DFT results

We ran HSE06 on Al_Zr in monoclinic ZrO2 (space group P2_1/c) (charge 0, spin 1/2, about C1 symmetry, nucleus: Zr with 7 O at 2.03 to 2.34 Å, 2.34 Å from the atom with the most spin) (remark: a lower, rearranged state exists; the isotropic part lacks core polarization) and found that its axial ⁹¹Zr hyperfine coupling b (A∥ = a + 2b) is 0.63 MHz.